Compound & Space group & System & Theory & Remark & Work function φ [eV] & lab value \\
\hline
Ba4SbBiO & I4mm & (100) surface, 7.8 Å film & r2SCAN+D4 & - & 2.68 & - \\
LaY3In2 & Pmc21 & (110) surface, 4.7 Å film & r²SCAN & - & 3.38 & - \\
rhombohedral CaCoNi₂Ga₄ (112̄0) surface & R3̄m, no. 166 & 8.0 Å film & HSE12s & - & 4.15 & - \\
tetragonal Ti₂PdNi₂ (1 0 0) surface & P4/mbm, no. 127 & 10.1 Å film & AM05 & - & 3.43 & - \\
TiRuIrAl & - & (110) film, about 11 Å thick, with Tl for the outermost Al & HISS & doubtful: this k-mesh is coarse for a metal & 4.45 & - \\
WPtAu & P4/nmm & (100) surface, 5.5 Å film & HSE06 & - & 4.95 & - \\
RhCu₄Al₅ & - & (110) film, about 9 Å thick ({310} on the underlying cubic axes), with Ag for the outermost Cu & HSE06 & - & 4.10 & - \\
rhombohedral CoCu (112̄0) surface & R3̄m, no. 166 & 7.4 Å film & PBEsol & - & 4.50 & - \\
C54-TiSi₂ (1 1 0) surface & - & 8.2 Å film & optB88-vdW & - & 4.21 & TiSi2 (Fddd): work function = 3.95 eV \\
orthorhombic Ni₂MoGe₃ (1 1 0) surface & Pmc2₁, no. 26 & 9.8 Å film & HSE06 & - & 4.65 & - \\
ZrCu2Sn & P63/mmc & (10-10) surface, 7.4 Å film & r²SCAN & - & 3.49 & - \\
orthorhombic Ba₂SrAg (0 1 0) surface & Pnma, no. 62 & 11.1 Å film & HLE17 & - & 2.38 & - \\
orthorhombic PdZn₅ (1 1 0) surface & Amm2, no. 38 & 5.8 Å film & PBEsol & - & 4.23 & - \\
CaSn₂ & - & (10-10) film, about 12 Å thick, with Pb for the outermost Sn & PBEsol+D3(BJ) & doubtful & 4.11 & - \\
hexagonal Ti₄AuZnC₂ (112̄0) surface & P6̄m2, no. 187 & 4.5 Å film & PBEsol & - & 3.61 & - \\
cubic SrNiSi (1 1 0) surface & P2₁3, no. 198 & 8.8 Å film & HSEsol & - & 2.39 & - \\
C14 MgIr₂ (101̄0) surface & - & 4.5 Å film & r2SCAN+SOC & - & 4.23 & - \\
hexagonal TiFeP (101̄0) surface & P6̄2m, no. 189 & 5.1 Å film & r²SCAN & doubtful & 3.67 & - \\
tetragonal Pt₈Ni (1 0 0) surface & I4/mmm, no. 139 & 12.3 Å film & HSE06 & doubtful & 5.05 & - \\
trigonal Mg₃Pd₄Al₂ (101̄1) surface & P3̄m1, no. 164 & 10.3 Å film & rev-vdW-DF2 & - & 4.08 & - \\
Y5PtS4 & I4/mmm & (100) surface, 7.8 Å film & PBEsol & - & 3.09 & - \\
tetragonal BaMg₂AgGa (1 0 0) surface & I4mm, no. 107 & 9.3 Å film & vdW-DF2 & - & 3.45 & - \\
YCuP & - & (11-20) film, about 8 Å thick (on the ordered crystal's own axes), with Au for the outermost Cu & rev-vdW-DF2 & - & 4.72 & - \\
tetragonal Y₂Ni₂Sn (1 0 0) surface & P4/mbm, no. 127 & 3.6 Å film & r²SCAN & - & 2.86 & - \\